First-principles data

## tantalum sulfide (Ta3S2) (No. 139), tantalum-site tungsten (10-fold site), 1 out of 15
HSE12s results
density of states within about 0.4 eV of the Fermi level: 0.388 states/eV per atom

## chalcopyrite CdGeP2 (I-42d), Se substituting for Ge, 1 in 8
DD-RSH-CAM results
computed widest gap near the Fermi level: 0.922 eV
computed gap between filled and empty levels: 0.922 eV
expt.: undoped CdGeP2 (I-42d): band gap 1.8 eV (0 K)

## Au-In compound AuIn2 (No. 225)
r2SCAN+rVV10 results
density of states within about 0.4 eV of the Fermi level: 0.318 states/eV per atom

## YIn3Te4 (R-3m), neutral Y vacancy, 32-atom cell, from the pure elements
LDA results
remark: doubtful: it includes the strain energy of another functional's geometry
formation energy: 3.97 eV

## aluminium diboride (No. 191), (10-11) surface, 18.3 Å slab
HSE06 results
density of states within about 0.2 eV of the Fermi level: 0.076 states/eV per atom

## ScIn2N3 (Immm), (010) surface, 11.6 Å film
PBEsol results
electron affinity: 3.53 eV

## SnGeBi2Se5 (No. 8), (0 1 0) surface, 8.7 Å slab
HSE06 results
mean distance to the nearest neighbour: 2.672 Å
distance between the film's outermost nuclei: 5.772 Å
shortest distance between two atoms: 2.448 Å

## Sr-Au-Zn-Sn compound Sr2Au3Zn4Sn (No. 115), neutral missing gold atom (4-fold site), periodic cell with 30 atoms
r2SCAN+D3(BJ)+SOC results
density of states within about 0.4 eV of the Fermi level: 0.409 states/eV per atom